DFT results

monoclinic PtMnSe2S2 [Cm, no. 8] (SL with (m, n) = (1, 1)) was studied in rMGGAC, where its optical reflectance for 589 nm light equals 40.52 %, its RI at 589 nm equals 3.651, its imaginary refractive index (589 nm) equals 1.710, its RI at 193 nm equals 1.382 and its imaginary refractive index (193 nm) equals 1.131.